Relaxed structures from a DFT study of these cases:
- C on Ga's site with added H near the interface of SiO2 on the polar faces of GaN
- C on Ga's site near the interface of SiO2 on the polar faces of GaN

They can include metastable forms and reference structures, such as a clean host or a free molecule. Learned potentials proposed many of the starting structures, and made any amorphous part.

A periodic cell (CGa78H6N75O73Si33, charge +4, net moment 1 μB), relaxed in r2SCAN:
266
Lattice="11.4786 0 0 -0.4415 11.4701 0 0.483 -0.349 25.1699" pbc="T T T"
N 2.303 8.845 0.414
N 8.476 7.213 0.525
N 4.59 11.123 0.579
N 9.393 4.197 0.713
N 3.238 5.731 0.719
N 0.131 6.475 0.705
N 5.41 8.025 0.671
N 1.871 0.449 0.839
N 6.283 4.95 0.774
N 10.705 9.558 0.835
N 7.72 10.363 0.845
N 10.305 1.187 0.899
N 7.199 1.953 0.867
N 4.11 2.729 0.91
N 1.011 3.464 0.85
Ga 1.882 7.064 1.246
Ga 4.062 9.363 1.185
Ga 6.759 0.137 1.343
Ga 3.704 0.89 1.304
Ga 8.06 5.456 1.311
Ga 10.274 7.732 1.251
Ga 7.207 8.562 1.308
Ga 1.024 10.08 1.311
Ga 8.982 2.44 1.429
Ga 2.76 3.989 1.427
Ga 11.138 4.742 1.367
Ga 4.99 6.235 1.39
Ga 0.553 1.7 1.489
Ga 5.878 3.212 1.464
Ga 9.456 10.892 1.484
N 1.896 7.046 3.248
N 4.087 9.328 3.204
N 6.753 0.142 3.317
N 3.671 0.9 3.301
N 11.149 4.729 3.332
N 8.064 5.504 3.287
N 4.977 6.257 3.322
N 10.253 7.776 3.256
N 7.192 8.545 3.277
N 1.022 10.066 3.284
N 0.58 1.676 3.417
N 8.954 2.448 3.389
N 5.862 3.203 3.397
N 2.764 3.974 3.362
N 9.423 10.849 3.418
Ga 1.911 0.377 3.945
Ga 3.2 5.763 3.931
Ga 0.119 6.524 3.905
Ga 8.511 7.271 3.927
Ga 5.409 8.055 3.855
Ga 2.345 8.813 3.905
Ga 10.744 9.542 3.942
Ga 7.637 10.342 3.925
Ga 4.546 11.104 3.902
Ga 10.287 1.176 4.013
Ga 7.188 1.92 3.979
Ga 4.085 2.68 3.974
Ga 0.996 3.469 3.987
Ga 9.382 4.243 3.968
Ga 6.313 4.993 3.962
N 1.897 0.367 5.915
N 7.173 1.932 5.929
N 4.074 2.681 5.943
N 0.987 3.455 5.929
N 9.36 4.259 5.93
N 6.288 4.997 5.93
N 3.214 5.746 5.896
N 0.118 6.528 5.9
N 8.482 7.285 5.93
N 5.419 8.037 5.852
N 2.365 8.816 5.909
N 10.752 9.551 5.914
N 7.635 10.346 5.912
N 4.56 11.105 5.896
N 10.281 1.165 5.974
Ga 7.165 8.579 6.419
Ga 4.136 9.329 6.418
Ga 6.761 0.158 6.542
Ga 3.647 0.883 6.535
Ga 8.938 2.459 6.528
Ga 5.846 3.206 6.54
Ga 2.74 3.967 6.539
Ga 11.143 4.727 6.528
Ga 4.964 6.264 6.492
Ga 1.901 7.023 6.501
Ga 10.258 7.794 6.543
Ga 9.425 10.823 6.528
Ga 0.595 1.661 6.55
Ga 8.031 5.504 6.59
Ga 1.024 10.072 6.572
N 1.94 7.015 8.444
N 6.788 0.184 8.516
N 3.659 0.832 8.501
N 0.613 1.629 8.519
N 8.926 2.467 8.466
N 5.822 3.196 8.502
N 2.7 3.945 8.496
N 11.131 4.71 8.483
N 4.939 6.188 8.547
N 10.165 7.795 8.515
N 6.89 8.678 8.545
N 4.468 9.253 8.518
N 9.435 10.783 8.498
N 7.964 5.517 8.581
N 1.083 10.026 8.567
C 5.554 8.458 8.772
Ga 10.272 1.172 9.006
Ga 0.118 6.519 9
Ga 7.183 1.968 9.138
Ga 4.037 2.671 9.072
Ga 9.363 4.232 9.135
Ga 1.916 0.361 9.232
Ga 0.944 3.42 9.187
Ga 3.11 5.672 9.215
Ga 8.394 7.281 9.218
Ga 2.414 8.723 9.168
Ga 10.762 9.517 9.212
Ga 7.675 10.436 9.176
Ga 4.612 11.173 9.162
Ga 6.263 4.88 9.295
N 5.285 7.248 9.365
N 10.233 1.186 10.883
N 0.229 6.509 10.863
N 3.979 2.715 10.957
N 7.135 1.933 11.087
N 9.332 4.218 11.077
N 3.181 5.704 11.125
N 2.437 8.767 11.079
N 7.755 10.368 11.124
N 4.55 11.126 11.117
N 0.869 3.407 11.228
N 8.454 7.276 11.184
N 1.925 0.387 11.28
N 6.19 4.898 11.294
N 10.792 9.465 11.26
Ga 11.087 4.837 11.626
Ga 6.801 0.157 11.749
Ga 0.428 1.552 11.738
Ga 8.928 2.414 11.678
Ga 10.37 7.569 11.695
Ga 9.588 10.937 11.692
Ga 3.733 1.014 11.781
Ga 5.713 3.023 11.773
Ga 2.665 3.902 11.814
Ga 7.992 5.43 11.814
Ga 1.886 6.993 11.809
Ga 4.104 9.374 11.779
Ga 1.109 10.02 11.899
Ga 4.776 5.888 12.135
Ga 7.58 8.714 12.055
O 10.582 6.088 13.04
O 10.983 0.342 13.186
O 4.883 2.002 13.232
H 2.818 3.925 13.331
H 1.684 6.938 13.317
O 8.923 1.959 13.424
O 6.21 11.24 13.465
O 8.152 5.359 13.586
O 1.614 9.767 13.594
O 4.865 6.42 13.818
O 7.445 8.913 13.803
Si 9.84 0.942 14.275
Si 9.586 5.604 14.271
Si 7.09 10.373 14.494
O 8.528 11.122 14.753
Si 4.962 2.42 14.852
O 6.05 3.645 14.87
O 10.148 4.241 14.891
O 3.195 8.081 14.918
Si 2.424 9.505 14.959
O 3.583 10.65 14.974
Si 3.955 6.686 15.177
O 3.503 2.902 15.338
O 2.87 5.474 15.272
O 9.635 6.834 15.307
O 10.611 1.703 15.456
O 0.988 3.546 15.645
O 5.457 1.203 15.771
O 6.114 10.251 15.774
Si 10.905 3.238 15.92
Si 2.5 4.035 15.934
O 7.393 5.825 16.048
Si 4.742 11.09 16.03
Si 6.783 4.305 16.183
O 1.493 9.582 16.25
Si 8.524 6.942 16.478
O 4.814 6.793 16.563
O 7.904 3.271 16.696
O 8.163 8.515 16.664
O 10.468 9.855 16.841
O 5.619 4.441 17.306
O 10.354 3.397 17.442
O 2.615 4.168 17.509
Si 0.465 9.573 17.481
Si 9 9.64 17.504
O 4.205 10.799 17.516
O 8.09 10.965 17.68
Si 5.29 5.93 17.89
O 9.133 6.481 17.9
Si 8.833 3.201 18.041
O 0.522 8.139 18.247
O 0.886 10.751 18.521
O 6.621 6.421 18.71
O 8.621 1.811 18.812
Si 2.742 4.904 18.927
O 4.071 5.837 18.936
Si 4.869 -0.138 19.033
Si 8.002 0.331 18.985
O 9.357 9.18 19.021
O 6.405 0.342 19.119
O 8.36 4.351 19.086
Si 8.154 5.959 19.088
O 1.465 5.837 19.233
O 3.954 1.186 19.257
Si 0.984 7.338 19.581
O 2.887 3.679 19.95
Si 1.143 -0.134 20.024
O 1.52 1.437 20.126
O 4.046 10.111 20.056
Si 3.001 2.102 20.199
O 2.236 8.131 20.233
O 8.11 11.077 20.336
Si 9.387 10.095 20.367
O 8.611 6.583 20.502
O 10.669 11.066 20.499
O 11.229 7.2 20.642
Si 2.849 9.445 20.938
O 1.697 10.58 21.059
Si 9.773 7.382 21.297
O 9.406 8.95 21.498
O 3.692 2.089 21.666
O 5.485 0.11 22.282
O 3.225 9.01 22.484
Si 4.653 1.404 22.702
O 9.728 6.786 22.846
O 5.865 2.297 23.393
O 5.696 8.941 23.369
O 11.138 4.513 23.54
O 1.168 7.571 23.465
O 4.979 4.34 23.576
O 8.475 4.503 23.606
O 2.37 4.944 23.569
O 1.096 1.185 23.732
O 9.722 2.213 23.661
O 6.993 6.507 23.671
O 4.351 6.801 23.736
O 7.771 -0.258 23.816
Si 2.25 8.696 23.755
O 9.899 10.622 23.823
Ga 5.59 10.681 23.764
O 3.684 0.843 23.908
Ga 0.807 5.843 23.901
O 8.243 8.603 23.856
O 1.494 10.139 23.894
Ga 6.729 4.465 23.996
Si 8.588 7.038 23.95
Ga 10.827 0.873 24.08
Si 9.842 3.755 24.057
Si 3.801 5.313 24.101
Si 5.74 7.557 24.073
Si 2.237 0.213 24.247
Si 8.432 10.15 24.236
H 7.71 1.579 25.011
H 1.494 3.066 24.995
H 11.138 9.333 24.988
H 4.662 2.424 25.064

A periodic cell (CGa78H6N75O73Si33, net moment 1 μB), relaxed in r2SCAN:
266
Lattice="11.4786 0 0 -0.4415 11.4701 0 0.483 -0.349 25.1699" pbc="T T T"
N 2.294 8.863 0.44
N 8.453 7.213 0.513
N 4.588 11.131 0.61
N 9.371 4.196 0.715
N 3.211 5.747 0.725
N 0.111 6.496 0.729
N 5.404 8.023 0.692
N 6.242 4.891 0.75
N 10.702 9.577 0.84
N 7.713 10.37 0.849
N 1.884 0.475 0.854
N 10.306 1.198 0.92
N 7.188 1.936 0.913
N 1.003 3.481 0.862
N 4.102 2.735 0.979
Ga 4.063 9.363 1.214
Ga 8.004 5.447 1.279
Ga 1.874 7.078 1.278
Ga 10.244 7.748 1.266
Ga 7.195 8.562 1.322
Ga 1.024 10.102 1.327
Ga 6.75 0.123 1.402
Ga 3.712 0.894 1.365
Ga 8.969 2.443 1.449
Ga 11.115 4.753 1.372
Ga 4.989 6.211 1.37
Ga 0.557 1.714 1.511
Ga 5.872 3.2 1.539
Ga 2.756 4.01 1.452
Ga 9.444 10.9 1.509
N 4.08 9.329 3.212
N 3.675 0.895 3.347
N 11.139 4.732 3.33
N 8.046 5.508 3.274
N 4.976 6.262 3.309
N 1.892 7.056 3.268
N 10.238 7.784 3.259
N 7.185 8.547 3.274
N 1.018 10.076 3.292
N 6.744 0.126 3.366
N 0.577 1.685 3.432
N 8.944 2.445 3.402
N 2.761 3.989 3.387
N 9.407 10.851 3.435
N 5.86 3.206 3.454
Ga 0.109 6.532 3.915
Ga 5.404 8.06 3.886
Ga 2.349 8.826 3.946
Ga 1.906 0.383 3.979
Ga 10.281 1.176 4.038
Ga 7.181 1.911 4.022
Ga 4.076 2.683 4.017
Ga 0.993 3.482 4.01
Ga 9.366 4.25 3.971
Ga 6.3 5.014 3.998
Ga 3.215 5.782 3.967
Ga 8.491 7.275 3.952
Ga 10.739 9.547 3.96
Ga 7.625 10.315 3.991
Ga 4.535 11.077 3.977
N 5.42 8.055 5.835
N 1.893 0.378 5.93
N 0.997 3.466 5.942
N 9.363 4.25 5.92
N 3.243 5.777 5.926
N 0.112 6.529 5.888
N 8.476 7.294 5.928
N 2.371 8.831 5.918
N 10.752 9.557 5.913
N 10.279 1.16 5.985
N 7.161 1.927 5.957
N 4.072 2.684 5.967
N 6.281 5.03 5.956
N 7.62 10.307 5.959
N 4.541 11.064 5.95
Ga 8.933 2.455 6.546
Ga 11.142 4.733 6.54
Ga 1.894 7.043 6.51
Ga 10.25 7.798 6.549
Ga 6.745 0.138 6.578
Ga 3.652 0.875 6.576
Ga 0.595 1.67 6.579
Ga 5.845 3.235 6.567
Ga 2.755 3.998 6.566
Ga 8.047 5.511 6.598
Ga 4.992 6.34 6.596
Ga 7.121 8.534 6.592
Ga 4.151 9.27 6.601
Ga 1.026 10.075 6.594
Ga 9.409 10.81 6.556
N 1.906 7.046 8.428
N 6.754 0.159 8.522
N 3.676 0.834 8.521
N 0.613 1.655 8.534
N 8.915 2.451 8.469
N 5.827 3.301 8.511
N 2.756 4.036 8.503
N 11.139 4.711 8.48
N 10.188 7.802 8.501
N 9.401 10.764 8.504
N 8.029 5.503 8.553
N 5.075 6.606 8.616
N 6.871 8.462 8.61
N 4.371 9.076 8.615
N 1.068 10.054 8.563
Ga 10.254 1.154 9.019
Ga 0.127 6.527 9.005
Ga 7.148 1.98 9.138
Ga 4.058 2.705 9.069
Ga 9.371 4.215 9.141
Ga 1.922 0.373 9.246
Ga 0.988 3.463 9.195
Ga 3.225 5.836 9.178
Ga 8.42 7.275 9.213
C 5.456 8.036 9.16
Ga 2.415 8.746 9.193
Ga 10.76 9.525 9.221
Ga 7.603 10.326 9.166
Ga 4.589 11.038 9.181
Ga 6.262 5.072 9.257
N 5.487 8.033 10.695
N 10.224 1.179 10.891
N 3.975 2.747 10.944
N 0.207 6.525 10.863
N 7.116 1.976 11.076
N 9.347 4.206 11.075
N 3.204 5.763 11.076
N 2.385 8.79 11.088
N 7.723 10.385 11.085
N 4.535 11.129 11.102
N 0.894 3.426 11.21
N 6.205 4.969 11.24
N 8.486 7.269 11.168
N 10.786 9.483 11.248
N 1.926 0.397 11.284
Ga 11.1 4.844 11.603
Ga 6.768 0.171 11.687
Ga 3.758 1.019 11.724
Ga 0.43 1.558 11.711
Ga 8.913 2.411 11.672
Ga 5.702 3.126 11.726
Ga 10.33 7.598 11.668
Ga 7.197 8.626 11.738
Ga 4.18 9.273 11.718
Ga 9.53 10.899 11.668
Ga 2.715 3.994 11.784
Ga 8.004 5.45 11.776
Ga 4.899 6.32 11.823
Ga 1.886 7.017 11.784
Ga 1.119 10.014 11.914
O 10.613 6.045 13.045
O 10.981 0.33 13.17
O 4.878 2.05 13.198
H 2.745 3.94 13.305
H 1.67 6.892 13.288
O 6.706 -0.036 13.446
O 8.955 1.982 13.433
O 7.285 8.949 13.546
O 8.17 5.3 13.562
O 4.811 6.464 13.661
O 1.437 9.756 13.673
Si 9.834 0.902 14.241
Si 9.597 5.571 14.236
Si 7.058 10.362 14.333
O 8.53 11.054 14.687
Si 4.968 2.411 14.804
O 6.061 3.633 14.861
O 10.135 4.233 14.94
O 3.147 8.066 14.928
Si 2.385 9.491 14.935
Si 3.967 6.683 15.037
O 3.534 10.651 14.965
O 2.888 5.459 15.23
O 3.517 2.885 15.338
O 9.635 6.822 15.266
O 10.583 1.658 15.463
O 0.988 3.504 15.621
O 5.447 1.19 15.738
O 6.105 10.223 15.652
Si 10.904 3.193 15.905
Si 2.503 4.026 15.878
O 7.405 5.813 16.033
Si 4.749 11.067 15.958
Si 6.793 4.291 16.153
O 1.539 9.568 16.303
O 4.844 6.759 16.447
Si 8.537 6.936 16.435
O 8.193 8.513 16.64
O 7.914 3.262 16.686
O 10.502 9.875 16.851
O 5.638 4.426 17.291
O 10.369 3.352 17.446
O 2.585 4.164 17.465
Si 0.497 9.591 17.503
Si 9.02 9.646 17.475
O 4.279 10.78 17.481
O 8.1 10.966 17.664
Si 5.289 5.937 17.797
O 9.141 6.478 17.864
Si 8.839 3.195 18.025
O 0.519 8.165 18.299
O 0.918 10.79 18.531
O 6.614 6.432 18.648
O 8.604 1.814 18.814
O 4.063 5.854 18.844
Si 2.757 4.886 18.879
Si 4.896 -0.188 19.01
Si 8.021 0.318 18.98
Si 8.144 5.969 19.041
O 9.373 9.195 19
O 8.366 4.36 19.061
O 6.432 0.289 19.152
O 1.472 5.807 19.221
O 3.994 1.14 19.257
Si 0.99 7.306 19.594
O 2.956 3.659 19.896
O 4.046 10.041 20.002
Si 1.207 -0.128 20.054
O 2.257 8.068 20.246
O 1.647 1.421 20.254
Si 3.138 2.101 20.254
O 8.163 11.085 20.327
O 8.595 6.614 20.446
Si 9.44 10.102 20.35
O 10.711 11.09 20.486
O 11.228 7.135 20.647
Si 2.88 9.391 20.94
O 1.712 10.504 21.058
Si 9.763 7.362 21.288
O 9.47 8.948 21.47
O 3.958 2.191 21.645
O 5.336 0.037 22.336
O 3.245 8.938 22.468
Si 4.823 1.482 22.794
O 9.653 6.753 22.814
O 5.728 8.968 23.418
O 4.912 4.47 23.519
O 1.117 7.656 23.511
O 6.044 2.239 23.563
O 9.772 2.233 23.634
O 8.36 4.42 23.642
O 11.057 4.597 23.557
O 2.32 5.048 23.567
O 1.113 1.199 23.742
O 6.97 6.568 23.655
O 7.787 -0.24 23.804
O 4.273 6.913 23.805
O 8.321 8.639 23.837
Si 2.286 8.711 23.776
Ga 5.598 10.711 23.783
O 9.912 10.655 23.832
O 3.689 1.055 23.946
Ga 0.757 5.909 23.934
Si 8.526 7.051 23.938
O 1.64 10.21 23.876
Ga 6.6 4.001 23.968
Ga 10.85 0.896 24.113
Si 9.786 3.773 24.058
Si 3.769 5.387 24.097
Si 5.732 7.564 24.09
Si 8.443 10.175 24.246
Si 2.309 0.29 24.261
H 1.499 3.078 25.008
H 11.128 9.349 24.993
H 7.642 1.553 25.057
H 4.66 2.405 25.133

A periodic cell (CGa78H6N75O73Si33, charge +3), relaxed in r2SCAN:
266
Lattice="11.4786 0 0 -0.4415 11.4701 0 0.483 -0.349 25.1699" pbc="T T T"
N 2.293 8.855 0.422
N 8.456 7.21 0.506
N 4.592 11.126 0.598
N 9.375 4.191 0.702
N 6.247 4.892 0.736
N 3.216 5.739 0.705
N 0.11 6.487 0.705
N 5.405 8.02 0.672
N 1.883 0.467 0.847
N 10.7 9.569 0.829
N 7.718 10.37 0.843
N 10.31 1.195 0.908
N 7.191 1.937 0.897
N 1.003 3.476 0.851
N 4.1 2.731 0.955
Ga 1.868 7.07 1.242
Ga 10.248 7.741 1.241
Ga 4.059 9.358 1.183
Ga 3.71 0.89 1.337
Ga 8.014 5.444 1.257
Ga 4.989 6.21 1.345
Ga 7.2 8.56 1.294
Ga 1.019 10.096 1.308
Ga 6.756 0.124 1.376
Ga 8.974 2.44 1.43
Ga 2.753 4.004 1.43
Ga 11.117 4.749 1.352
Ga 0.559 1.711 1.496
Ga 5.871 3.197 1.51
Ga 9.451 10.898 1.491
N 1.886 7.052 3.244
N 10.242 7.783 3.245
N 4.073 9.334 3.194
N 6.745 0.133 3.347
N 3.67 0.901 3.329
N 11.14 4.731 3.322
N 8.051 5.503 3.258
N 4.973 6.256 3.292
N 7.19 8.549 3.257
N 1.01 10.078 3.281
N 0.575 1.685 3.425
N 8.946 2.444 3.393
N 5.858 3.202 3.433
N 2.759 3.984 3.371
N 9.41 10.853 3.424
Ga 5.404 8.061 3.823
Ga 3.202 5.777 3.924
Ga 0.106 6.529 3.895
Ga 8.499 7.269 3.914
Ga 2.335 8.822 3.902
Ga 10.735 9.546 3.944
Ga 4.535 11.091 3.933
Ga 1.904 0.383 3.961
Ga 10.282 1.176 4.027
Ga 7.183 1.914 4.004
Ga 4.076 2.685 3.998
Ga 0.992 3.481 3.994
Ga 9.37 4.246 3.956
Ga 6.308 5.005 3.958
Ga 7.629 10.326 3.95
N 5.412 8.06 5.793
N 1.891 0.382 5.923
N 7.16 1.933 5.95
N 0.995 3.468 5.938
N 9.36 4.252 5.917
N 6.287 5.024 5.932
N 3.221 5.774 5.899
N 0.105 6.53 5.882
N 8.48 7.287 5.906
N 2.345 8.827 5.892
N 10.742 9.558 5.909
N 7.62 10.324 5.935
N 4.542 11.088 5.925
N 10.277 1.162 5.984
N 4.072 2.692 5.961
Ga 8.932 2.458 6.539
Ga 11.139 4.734 6.529
Ga 4.976 6.315 6.46
Ga 1.88 7.039 6.489
Ga 10.247 7.8 6.539
Ga 7.143 8.547 6.464
Ga 4.118 9.3 6.454
Ga 9.406 10.816 6.549
Ga 6.748 0.148 6.56
Ga 3.645 0.888 6.559
Ga 0.591 1.673 6.57
Ga 5.845 3.235 6.557
Ga 2.751 3.997 6.556
Ga 8.046 5.512 6.587
Ga 1.011 10.084 6.575
N 1.895 7.041 8.421
N 6.763 0.167 8.518
N 3.68 0.837 8.517
N 0.616 1.659 8.534
N 8.916 2.455 8.468
N 5.828 3.32 8.512
N 2.762 4.053 8.507
N 11.139 4.712 8.479
N 10.167 7.804 8.502
N 4.407 9.046 8.542
N 9.383 10.759 8.506
N 8.023 5.511 8.552
N 5.078 6.693 8.554
C 5.425 8.06 8.646
N 6.782 8.453 8.557
N 1.064 10.057 8.557
Ga 10.254 1.156 9.02
Ga 0.107 6.524 9.002
Ga 7.155 1.993 9.141
Ga 4.063 2.717 9.069
Ga 9.373 4.216 9.14
Ga 1.921 0.379 9.246
Ga 0.987 3.466 9.198
Ga 3.213 5.85 9.187
Ga 8.408 7.269 9.23
Ga 2.38 8.738 9.154
Ga 10.746 9.527 9.223
Ga 7.595 10.341 9.194
Ga 4.607 11.08 9.156
Ga 6.276 5.08 9.274
N 10.225 1.174 10.892
N 3.981 2.744 10.947
N 0.225 6.528 10.864
N 7.119 1.954 11.082
N 9.353 4.211 11.073
N 3.252 5.774 11.097
N 2.415 8.799 11.069
N 7.723 10.336 11.119
N 4.542 11.115 11.107
N 0.899 3.429 11.227
N 8.484 7.283 11.178
N 10.795 9.481 11.248
N 1.932 0.4 11.288
N 6.202 4.97 11.256
Ga 11.101 4.849 11.626
Ga 4.157 9.315 11.603
Ga 6.798 0.156 11.721
Ga 0.425 1.556 11.729
Ga 8.921 2.417 11.675
Ga 5.715 3.118 11.737
Ga 10.338 7.595 11.686
N 5.479 8.055 11.684
Ga 9.533 10.897 11.691
Ga 3.754 1.031 11.752
Ga 2.728 3.998 11.777
Ga 8.011 5.454 11.787
Ga 1.903 7.011 11.765
Ga 1.106 10.027 11.908
Ga 7.27 8.614 11.989
Ga 4.92 6.263 12.05
O 10.614 6.075 13.049
O 10.957 0.33 13.185
O 4.893 2.03 13.199
H 2.78 3.99 13.31
H 1.703 6.93 13.282
O 8.941 1.998 13.43
O 6.234 11.272 13.451
O 8.178 5.324 13.566
O 1.514 9.736 13.633
O 7.559 8.984 13.755
O 4.783 6.228 13.881
Si 9.838 0.957 14.273
Si 9.602 5.597 14.261
Si 7.117 10.384 14.466
Si 4.965 2.429 14.812
O 8.511 11.178 14.811
O 6.074 3.63 14.867
O 10.161 4.257 14.937
O 3.183 8.056 14.883
Si 2.401 9.478 14.944
O 3.567 10.62 14.952
Si 3.916 6.651 15.193
O 3.508 2.937 15.296
O 9.627 6.838 15.289
O 2.774 5.493 15.374
O 10.611 1.705 15.465
O 5.418 1.197 15.737
O 0.985 3.51 15.707
O 6.109 10.25 15.735
Si 10.896 3.229 15.95
Si 2.491 4.01 15.969
O 7.372 5.845 16.03
Si 4.734 11.078 15.993
Si 6.782 4.316 16.17
O 1.532 9.547 16.285
Si 8.519 6.947 16.456
O 4.768 6.794 16.59
O 7.906 3.295 16.707
O 8.179 8.523 16.665
O 10.496 9.861 16.853
O 5.615 4.445 17.292
O 10.346 3.376 17.476
O 2.665 4.075 17.547
Si 0.49 9.58 17.502
Si 9.021 9.645 17.5
O 4.213 10.808 17.495
O 8.108 10.969 17.686
Si 5.277 5.923 17.894
O 9.12 6.467 17.878
Si 8.819 3.203 18.058
O 0.529 8.156 18.291
O 0.914 10.779 18.524
O 6.611 6.422 18.706
O 8.586 1.814 18.829
Si 2.749 4.861 18.944
Si 4.873 -0.16 19.023
Si 8.009 0.317 18.994
O 4.074 5.8 18.956
O 9.374 9.182 19.018
O 6.414 0.294 19.133
O 8.353 4.357 19.105
Si 8.146 5.965 19.079
O 1.462 5.804 19.192
O 3.98 1.175 19.276
Si 0.997 7.301 19.588
Si 1.175 -0.146 20.047
O 2.879 3.663 19.999
O 4.03 10.078 20.028
O 2.274 8.053 20.241
O 1.609 1.4 20.255
Si 3.083 2.094 20.272
O 8.13 11.069 20.344
Si 9.416 10.097 20.363
O 8.612 6.613 20.476
O 10.681 11.094 20.48
O 11.247 7.145 20.655
Si 2.861 9.39 20.931
O 1.672 10.479 21.058
Si 9.784 7.37 21.296
O 9.472 8.951 21.491
O 3.889 2.156 21.677
O 5.448 0.085 22.309
O 3.241 8.97 22.474
Si 4.801 1.476 22.783
O 9.691 6.762 22.833
O 5.715 8.959 23.393
O 4.926 4.461 23.49
O 11.079 4.556 23.538
O 1.126 7.63 23.487
O 9.75 2.211 23.642
O 5.996 2.278 23.553
O 8.383 4.425 23.618
O 2.322 5.019 23.555
O 6.98 6.547 23.647
O 1.129 1.208 23.74
O 7.787 -0.24 23.808
O 4.292 6.886 23.77
O 8.294 8.633 23.839
Si 2.267 8.707 23.76
O 9.919 10.646 23.831
Ga 5.605 10.693 23.784
O 3.723 0.943 23.934
Ga 6.63 4.065 23.949
Ga 0.754 5.888 23.896
Si 8.54 7.048 23.927
O 1.581 10.186 23.884
Si 9.797 3.757 24.041
Ga 10.861 0.89 24.084
Si 3.766 5.373 24.077
Si 5.741 7.553 24.064
Si 8.448 10.17 24.235
Si 2.296 0.261 24.252
H 7.666 1.555 25.04
H 1.492 3.073 24.996
H 11.128 9.346 24.982
H 4.664 2.411 25.11
